Within r2SCAN, InAuNb$_{6}$ in P4/mmm, No. 123 is found to have a ΔE$_{f}$ of -0.1 eV per atom.
thortveitite (scandium pyrosilicate) was studied in r2SCAN (remark: without LO-TO splitting), where its maximum zone-center phonon frequency (no LO-TO splitting) equals 1159 cm^-1.
Within r2SCAN, $\mathrm{v_{Mn}}^{0}$ in Pt$_{6}$MnCr in P4/mmm, No. 123 (Mn-rich) is found to have a formation enthalpy of 2.6 eV.
Within r2SCAN+rVV10, PbGeS$_{2}$ in Pmc2$_{1}$, No. 26 is found to have a volume per atom of 23 Å^3/atom.
SmKF$_{4}$ in Pnma, No. 62 was studied in HSE06 (remark: 4f levels left out), where its computed band gap equals 9.5 eV.
Within derived from HSE06, and from the study of doping limits (r2SCAN, against HSE06's band edges), MgSr$_{2}$Ge$_{2}$O$_{7}$ in P$\bar{4}$2$_{1}$m, No. 113 is found to have a width of the Fermi-level window between the doping limits of 3.11 eV.
Within r2SCAN+rVV10, Ba$_{3}$OTe$_{2}$ in P4/nmm, No. 129 is found to have a density of 4.90 g/cm3, a ΔE vs. competing phases of 175 meV atom⁻¹ and a cohesion energy of 4.63 eV per atom.
tristrontium dinitride in Ia$\bar{3}$, No. 206 was studied in r2SCAN, where its volume per atom equals 23 Å^3/atom.
Within the study of a defect (r2SCAN+rVV10, against HSE06's band edges), $\mathrm{Co_{i}}$ in In$_{2}$AsP in P$\bar{4}$m2, No. 115 is found to have a ΔE$_{f}$ of the defect at midgap under optimal growth conditions for its formation of 1.90 eV and an interstitial E$_{f}$ at E$_{F}$ = E$_{g}$/2 (elemental chemical potential) of 1.55 eV.
Within r2SCAN, FeNaN in P6$_{3}$mc, No. 186 is found to have a ΔE$_{f}$ of -0.1 eV per atom.
Within r2SCAN, Be$_{2}$MgAs$_{2}$ in P$\bar{3}$m1, No. 164 is found to have an electronic contribution to the dielectric constant from r2SCAN of 9.38.
Within r2SCAN, the WC-type hafnium monosulfide(10$\bar{1}$1) surface is found to have an adsorption energy of the undissociated CH$_{4}$ molecule with the r²SCAN meta-GGA of -0.28 eV.
Within r2SCAN, the IrNiLu(001) surface in Imma, No. 74 (slab: large) is found to have a nitrogen adsorption energy calculated with the r²SCAN functional of -1.14 eV, an oxygen adsorption energy calculated with the r²SCAN functional of -1.61 eV and an E$_{ads}$(N) − E$_{ads}$(O) (r2SCAN) of 0.474 eV.
Within HSE06, LaPO in P2$_{1}$/m, No. 11 is found to have a computed band gap of 0.3 eV.
Cu4In in Imma was studied in r2SCAN, where its volume per atom equals 13 Å^3/atom.
W15CrRh48 in Fmm2 was studied in r2SCAN, where its volume per atom equals 14 Å^3/atom.
Within HSE06 with spin-orbit coupling where it matters, at 300 K, lanthanum polyphosphate in C222$_{1}$, No. 20 is found to have a HSE06 electron DOS mass of 0.57 m_e.
CdMg$_{2}$Se$_{3}$ in Cc, No. 9 was studied in r2SCAN+rVV10, where its hydrogenic donor binding energy equals 51.7 meV, its hydrogenic donor radius equals 18.7 Å and its ε$_{static}$ (point-charge screening) equals 7.5.
Within r2SCAN+rVV10, In16Nb15MoO48 in P1 (remark: the magnetic order is undecided) is found to have a net spin moment of 0.0 μ_B/atom.
Within HSE06, Ag2CdSiSe4 in Pmn21 is found to have a computed smallest direct band-gap energy E$_{g}$,dir of 1.46 eV and a computed band-gap energy (incl. SOC) of 1.46 eV.
the BiAlZnTe(11$\bar{2}$0) surface in R3m, No. 160 was studied in r2SCAN+rVV10, where its VBM depth below vacuum equals 4.8 eV.
SnHgCu$_{2}$Te$_{3}$Se in Cm, No. 8 was studied in r2SCAN+rVV10, where its density equals 6.66 g/cm3, its ΔE vs. competing phases equals 16 meV atom⁻¹ and its cohesion energy equals 3.03 eV per atom.
the Al$_{2}$Ni$_{3}$Ca(110) surface in Cmmm, No. 65 (NM calculation) was studied in r2SCAN, where its γ$_{surf}$ equals 1.4 J/m^2.
Within r2SCAN+rVV10, the Pd$_{2}$YSi$_{2}$(103) surface in I4/mmm, No. 139 is found to have a work function φ of 4.2 eV.